Computed values

Within r²SCAN, tetragonal Ta5W4 (I4/mmm) is found to have a net magnetic moment μ of 0.00 Bohr magnetons per atom.

Within r2SCAN+U, orthorhombic Li2O9Si2V2 (Pbcn) (remark: the magnetic order is undecided) is found to have a net magnetic moment μ of 0.13 Bohr magnetons per atom.

Mg3Al4Ir(HPO4)4(PO4)4·8H2O (P1) was studied in r²SCAN (remark: the magnetic order is undecided), where its net magnetic moment μ equals 0.01 Bohr magnetons per atom.

Within r2SCAN+rVV10, triclinic Ag18Bi5HfSe18 (P1) is found to have a net magnetic moment μ of 0.00 Bohr magnetons per atom.

gamma-Ge4O9Pb was studied in r²SCAN, where its net magnetic moment μ equals 0.00 Bohr magnetons per atom.

Within r²SCAN, cubic N2Sr3 (Ia-3) is found to have a net magnetic moment μ of 0.00 Bohr magnetons per atom.

Within HSE06, orthorhombic O32Pb8SnTi7 (Fmm2) is found to have a net magnetic moment μ of 0.00 Bohr magnetons per atom.

Within r2SCANh, trigonal AlH6LiRb2 (P-3m1) is found to have a net magnetic moment μ of 0.00 Bohr magnetons per atom.

Zr26TiO54 (Fm-3m) was studied in r²SCAN, where its net magnetic moment μ equals 0.00 Bohr magnetons per atom.

Within r2SCAN+rVV10, CdAlBiTe (Pmn21) is found to have a net magnetic moment μ of 0.00 Bohr magnetons per atom.

hexagonal O9Si3SrTi (P-6c2) was studied in r²SCAN, where its net magnetic moment μ equals 0.00 Bohr magnetons per atom.

Within HSE06, hexagonal Cs2Ge3O9Sn (P6_3/m) is found to have a net magnetic moment μ of 0.00 Bohr magnetons per atom.

monoclinic LaP2Se6Tl (P2_1/c) was studied in r²SCAN, where its net magnetic moment μ equals 0.00 Bohr magnetons per atom.

olivine-type Cd2GeO4 was studied in r²SCAN, where its net magnetic moment μ equals 0.00 Bohr magnetons per atom.

orthorhombic Ag8FeGe4Hg3O16 (Imm2) was studied in r²SCAN (remark: the magnetic order is undecided), where its net magnetic moment μ equals 0.14 Bohr magnetons per atom.

Within r2SCAN+rVV10, MgZn4Se5 (I-4) is found to have a net magnetic moment μ of 0.00 Bohr magnetons per atom.

triclinic Ba7CoCu4La16O40Pt4 (P1) was studied in HSE06 (remark: the magnetic order is undecided), where its net magnetic moment μ equals 0.01 Bohr magnetons per atom.

Within r2SCANh, tetragonal Ag8Al7LuO32Zn16 (I-42m) is found to have a net magnetic moment μ of 0.00 Bohr magnetons per atom.

Within r²SCAN, monoclinic Li24Nb7O32Rh (Cm) (remark: the magnetic order is undecided) is found to have a net magnetic moment μ of 0.03 Bohr magnetons per atom.

Within r²SCAN, rhombohedral Au12Ba2Pd5 (R-3m) is found to have a net magnetic moment μ of 0.00 Bohr magnetons per atom.

Within r2SCAN+rVV10, spinel MoNa2O4 is found to have a net magnetic moment μ of 0.00 Bohr magnetons per atom.

Hf3AlN (Cmcm) was studied in r2SCAN+rVV10, where its net magnetic moment μ equals 0.00 Bohr magnetons per atom.

hexagonal AlTiZr (P6_3/mmc) was studied in r²SCAN, where its net magnetic moment μ equals 0.00 Bohr magnetons per atom.

orthorhombic CuPbPdSe3 (P2_12_12_1) was studied in r²SCAN, where its net magnetic moment μ equals 0.00 Bohr magnetons per atom.

Within PBE0, monoclinic O48Sc23TcY8 (P2) (remark: the magnetic order is undecided) is found to have a net magnetic moment μ of 0.03 Bohr magnetons per atom.

Mo3Co3N (Fd-3m) was studied in r2SCANh, where its net magnetic moment μ equals 0.94 Bohr magnetons per atom.

TlVO3 (Pbcm) was studied in r2SCAN+rVV10, where its net magnetic moment μ equals 0.00 Bohr magnetons per atom.

ilmenite-type GeMgO3 (R-3) was studied in PBE0, where its net magnetic moment μ equals 0.00 Bohr magnetons per atom.

Within r2SCAN+rVV10, Y4Ga2O (I4/mmm) is found to have a net magnetic moment μ of 0.00 Bohr magnetons per atom.

monoclinic BFe2Si2Y2 (Cm) was studied in r²SCAN, where its net magnetic moment μ equals 0.01 Bohr magnetons per atom.

Ag2HgGeSeS3 (Pc) was studied in r²SCAN, where its net magnetic moment μ equals 0.00 Bohr magnetons per atom.

Within HSE06+D3, HgBeTe2 (I-42d) is found to have a net magnetic moment μ of 0.00 Bohr magnetons per atom.